{"formula": "Sc2PtZn16 intermetallic", "sg": "#160", "xc": "r2SCAN", "states at Fermi level with spin-orbit coupling [per eV per atom]": 0.33, "cohesive energy with spin-orbit coupling [eV/atom]": 2.21}
{"formula": "MgAu4In intermetallic", "sg": "#65", "xc": "r2SCAN", "states at Fermi level with spin-orbit coupling [per eV per atom]": 0.30}
{"formula": "Cu6Au2Al", "sg": "C2/m", "xc": "r2SCAN", "states at Fermi level with spin-orbit coupling [per eV per atom]": 0.26}
{"formula": "platinum gold boride Pt8AuB5", "sg": "#12", "xc": "r2SCAN", "states at Fermi level with spin-orbit coupling [per eV per atom]": 0.19}
{"formula": "IrNb3Te6", "sg": "P6322", "xc": "r2SCAN", "states at Fermi level with spin-orbit coupling [per eV per atom]": 0.51}
{"formula": "MgInSn2 intermetallic", "sg": "#123", "xc": "r2SCAN", "states at Fermi level with spin-orbit coupling [per eV per atom]": 0.46}
{"formula": "Pd8SnAs2", "sg": "P-1", "xc": "r2SCAN", "states at Fermi level with spin-orbit coupling [per eV per atom]": 0.35}
{"formula": "Mg6RhIr2 intermetallic", "sg": "#164", "xc": "r2SCAN", "states at Fermi level with spin-orbit coupling [per eV per atom]": 0.33, "cohesive energy with spin-orbit coupling [eV/atom]": 3.50}
{"formula": "potassium uranium zirconium selenide K4U3ZrSe8", "sg": "#166", "xc": "r2SCAN+rVV10", "states at Fermi level with spin-orbit coupling [per eV per atom]": 0.35}
{"formula": "Ti4NiIr intermetallic", "sg": "#123", "xc": "r2SCAN", "states at Fermi level with spin-orbit coupling [per eV per atom]": 0.57, "cohesive energy with spin-orbit coupling [eV/atom]": 5.44}
{"formula": "Hf4AlGeN2", "sg": "#187", "xc": "r2SCAN", "states at Fermi level with spin-orbit coupling [per eV per atom]": 0.33}
{"formula": "Ba3In2Sn3 intermetallic", "sg": "#63", "xc": "r2SCAN", "states at Fermi level with spin-orbit coupling [per eV per atom]": 0.23}
{"formula": "NbV5Ir2", "sg": "P-4m2", "xc": "r2SCAN", "states at Fermi level with spin-orbit coupling [per eV per atom]": 0.51, "cohesive energy with spin-orbit coupling [eV/atom]": 5.81}
{"formula": "calcium rhodium platinum silicide Ca2Rh3PtSi4", "sg": "#115", "xc": "r2SCAN", "states at Fermi level with spin-orbit coupling [per eV per atom]": 0.56, "cohesive energy with spin-orbit coupling [eV/atom]": 5.32}
{"formula": "AcMg2Pt intermetallic", "sg": "#63", "xc": "r2SCAN", "states at Fermi level with spin-orbit coupling [per eV per atom]": 0.47}
{"formula": "Pd2ZrTe4", "sg": "Cmcm", "xc": "r2SCAN", "states at Fermi level with spin-orbit coupling [per eV per atom]": 0.29}
{"formula": "TiCu2Au intermetallic", "sg": "#225", "xc": "r2SCAN", "states at Fermi level with spin-orbit coupling [per eV per atom]": 0.51}
{"formula": "RuAuZn intermetallic", "sg": "#129", "xc": "r2SCAN", "states at Fermi level with spin-orbit coupling [per eV per atom]": 0.46}
{"formula": "Cu2Au4Zn5 intermetallic", "sg": "#10", "xc": "r2SCAN", "states at Fermi level with spin-orbit coupling [per eV per atom]": 0.27}
{"formula": "Ca2GaSn4", "sg": "I4/mmm", "xc": "r2SCAN", "states at Fermi level with spin-orbit coupling [per eV per atom]": 0.51}
{"formula": "Ni3Pt2 intermetallic", "sg": "#11", "xc": "r2SCAN", "states at Fermi level with spin-orbit coupling [per eV per atom]": 0.81, "cohesive energy with spin-orbit coupling [eV/atom]": 4.81}
{"formula": "Y3IrCu3 intermetallic", "sg": "#12", "xc": "r2SCAN", "states at Fermi level with spin-orbit coupling [per eV per atom]": 0.60, "cohesive energy with spin-orbit coupling [eV/atom]": 4.71}
{"formula": "MnSn2S4", "sg": "Cmmm", "xc": "r2SCAN", "states at Fermi level with spin-orbit coupling [per eV per atom]": 0.45}
{"formula": "Y2NiPt4Ge3", "sg": "P-4m2", "xc": "r2SCAN", "states at Fermi level with spin-orbit coupling [per eV per atom]": 0.65}